DFT results

When a 4H-SiC crystal grown in hydrogen (10^0 bar, 2200 °C, anion share 1) with Al incorporated at 10^20.65 cm⁻³ is calculated with our DFT code (r²SCAN) (remark: hydrogen from H2 or its compound with the anion, whichever gives it the lower chemical potential; in holes, at the solubility limit), the doping limit in cm⁻³ (log10) is 20.65.

We ran VASP (PBEsol) on Be-doped GaP (10^18.95 cm⁻³) grown at 1000 °C with an anion share of 0.45 (remark: in holes, at the solubility limit) and found that its doping limit in cm⁻³ (log10) is 20.49.

When WSe2, doped with 10^20.65 cm⁻³ Nb, grown at 1100 °C with anion share 0.76 is calculated with VASP (PBEsol with hybrid band edges) (remark: in holes, at the solubility limit), the doping limit in cm⁻³ (log10) is 20.83.

When Si with 10% Ge, doped with 10^20.2 cm⁻³ Be, grown at 850 °C is calculated with VASP (PBEsol) (remark: in holes, at the solubility limit), the doping limit in cm⁻³ (log10) is 16.76.

We ran HSE (33% exact exchange) defect energies in mass action on As-doped ZnTe (10^18.2 cm⁻³) grown at 690 °C with an anion share of 0.2 (remark: in holes, at the solubility limit) and found that its doping limit in cm⁻³ (log10) is 19.14.

When GaSe, doped with 10^17.5 cm⁻³ Zn, grown at 900 °C with anion share 1 is calculated with HSE06 defect energies in mass action (remark: in holes, at the solubility limit), the doping limit in cm⁻³ (log10) is 16.14.

When Tl-doped SnSe (10^19 cm⁻³) grown at 500 °C with an anion share of 1 is calculated with VASP (PBEsol with hybrid band edges) (remark: in holes, at the solubility limit), the doping limit in cm⁻³ (log10) is 20.43.

When 450 °C-grown Ge with 10^20.21/cm³ B doping is calculated with VASP (PBEsol with hybrid band edges) (remark: in holes, at the solubility limit), the doping limit in cm⁻³ (log10) is 17.44.

When GaAs, doped with 10^20.55 cm⁻³ Zn, grown at 950 °C with anion share 0.75 and 10^−1 bar of hydrogen, annealed at 550 °C is calculated with VASP (PBEsol with hybrid band edges) (remark: in holes, at the solubility limit), the doping limit in cm⁻³ (log10) is 20.27.

We ran HSE (25% exact exchange in Si, 33% in Ge) defect energies in mass action on 700 °C-grown Ge with 10^20.05/cm³ Ga doping (remark: in holes, at the solubility limit) and found that its doping limit in cm⁻³ (log10) is 20.56.

When Na-doped SnSe (10^19.6 cm⁻³) grown at 550 °C with an anion share of 1 is calculated with our DFT code (r²SCAN) (remark: in holes, at the solubility limit), the doping limit in cm⁻³ (log10) is 20.47.

When CdTe with 50% ZnTe, doped with 10^20 cm⁻³ P, grown at 650 °C with anion share 0 and 10^−1 bar of hydrogen, annealed at 400 °C is calculated with VASP (PBEsol) (remark: in holes, at the solubility limit), the doping limit in cm⁻³ (log10) is 19.61.

When phosphorus-doped ZnTe containing 10 mol% CdTe, with a dopant concentration of 10^17.9 cm⁻³, after growth in 10^−1 bar of hydrogen at 950 °C and anion share 0.48 followed by annealing at 400 °C is calculated with HSE (33% exchange) defect energies with mass action (remark: in holes, at the solubility limit), the doping limit in cm⁻³ (log10) is 19.13.

We ran our DFT code (r²SCAN) on Si-doped BAs (10^18 cm⁻³) grown at 900 °C with an anion share of 0.7 (remark: in holes, at the solubility limit) and found that its doping limit in cm⁻³ (log10) is 19.17.

We ran VASP (PBEsol) on CuInSe$_2$ doped to 10^20.3 cm⁻³ with zinc and prepared at a growth temperature of 950 °C, a copper share of 1 and an anion share of 0.8 (remark: in holes, at the solubility limit) and found that its doping limit in cm⁻³ (log10) is 20.97.

We ran our DFT code (r²SCAN) on 1200 °C-grown Si with 10^20.12/cm³ Ga doping (remark: in holes, at the solubility limit) and found that its doping limit in cm⁻³ (log10) is 20.51.

We ran our DFT code (r²SCAN) on Ta-doped WS$_2$ (10^20.3 cm⁻³) grown at 1100 °C with an anion share of 0.87 (remark: in holes, at the solubility limit) and found that its doping limit in cm⁻³ (log10) is 20.82.

When Be-doped BP (10^19.3 cm⁻³) grown at 1100 °C with an anion share of 0.7 is calculated with VASP (PBEsol with hybrid band edges) (remark: in holes, at the solubility limit), the doping limit in cm⁻³ (log10) is 18.38.

When Si–20% Ge alloy grown at 700 °C with Ga and As concentrations of 10^19.15 and 10^19.1 cm⁻³ respectively is calculated with VASP (PBEsol with hybrid band edges) (remark: in holes, at the solubility limit), the doping limit in cm⁻³ (log10) is 19.27.

We ran VASP (PBEsol) on ZnTe with dopant densities of 10^17 cm⁻³ for Sb and 10^17.5 cm⁻³ for S after growth at 900 °C with anion share 0.1 (remark: in holes, at the solubility limit) and found that its doping limit in cm⁻³ (log10) is 19.87.

When Nb-doped MoS$_2$ (10^19.8 cm⁻³) grown at 1100 °C with an anion share of 1 is calculated with VASP (PBEsol with hybrid band edges) (remark: in holes, at the solubility limit), the doping limit in cm⁻³ (log10) is 19.96.

When sodium-doped ZnS containing 15 mol% ZnSe, with a dopant concentration of 10^16.4 cm⁻³, after growth in 10^−1 bar of hydrogen at 1000 °C and anion share 1 followed by annealing at 500 °C is calculated with our DFT code (r²SCAN) (remark: hydrogen from H2 or its compound with the anion, whichever gives it the lower chemical potential; in holes, at the solubility limit), the doping limit in cm⁻³ (log10) is 17.77.

We ran VASP (PBEsol with hybrid band edges) on tantalum-doped MoS$_2$ containing 10 mol% WS$_2$, with a dopant concentration of 10^20.59 cm⁻³, after growth in 10^−2 bar of hydrogen at 1100 °C and anion share 0.7 followed by annealing at 500 °C (remark: hydrogen from H2 or its compound with the anion, whichever gives it the lower chemical potential; in holes, at the solubility limit) and found that its doping limit in cm⁻³ (log10) is 20.59.

When GaSb grown in a hydrogen ambient (10^−2.5 bar, 700 °C, anion share 0.5) with Ge at a doping level of 10^19.7 cm⁻³ and given a post-growth anneal at 375 °C is calculated with our DFT code (r²SCAN) (remark: in holes, at the solubility limit), the doping limit in cm⁻³ (log10) is 20.43.

When Zn-doped InP (10^17.05 cm⁻³) grown at 800 °C with an anion share of 0.7 is calculated with VASP (PBEsol with hybrid band edges) (remark: in holes, at the solubility limit), the doping limit in cm⁻³ (log10) is 18.22.

We ran our DFT code (r²SCAN) on As-doped CdTe (10^17.4 cm⁻³) grown at 420 °C with an anion share of 0.2 (remark: in holes, at the solubility limit) and found that its doping limit in cm⁻³ (log10) is 18.69.

We ran VASP (PBEsol with hybrid band edges) on Mg-doped GaAs (10^20 cm⁻³) grown at 400 °C with an anion share of 0.65 (remark: in holes, at the solubility limit) and found that its doping limit in cm⁻³ (log10) is 16.83.

When SnO, doped with 10^19.1 cm⁻³ Na, grown at 700 °C with anion share 1 is calculated with VASP (PBEsol with hybrid band edges) (remark: in holes, at the solubility limit), the doping limit in cm⁻³ (log10) is 19.21.

We ran VASP (PBEsol with hybrid band edges) on zinc-doped GaSb containing 20 mol% GaAs, with a dopant concentration of 10^15.3 cm⁻³, grown at 550 °C and anion share 0.42 (remark: in holes, at the solubility limit) and found that its doping limit in cm⁻³ (log10) is 19.99.

We ran HSE (33% exact exchange) defect energies in mass action on Zn-doped GaSb (10^18.5 cm⁻³) grown at 700 °C with an anion share of 0.85 (remark: in holes, at the solubility limit) and found that its doping limit in cm⁻³ (log10) is 20.52.

We ran VASP (PBEsol) on B-doped diamond (C) with a dopant concentration of 10^19 cm⁻³, annealed at 600 °C after growth at 1700 °C and a hydrogen pressure of 10^−1 bar (remark: hydrogen from H2 or its compound with the anion, whichever gives it the lower chemical potential; in holes, at the solubility limit) and found that its doping limit in cm⁻³ (log10) is 20.32.

When tantalum-doped WS$_2$ containing 20 mol% MoS$_2$, with a dopant concentration of 10^20.56 cm⁻³, after growth in 10^−4 bar of hydrogen at 1100 °C and anion share 0.6 followed by annealing at 675 °C is calculated with our DFT code (r²SCAN) (remark: hydrogen from H2 or its compound with the anion, whichever gives it the lower chemical potential; in holes, at the solubility limit), the doping limit in cm⁻³ (log10) is 20.83.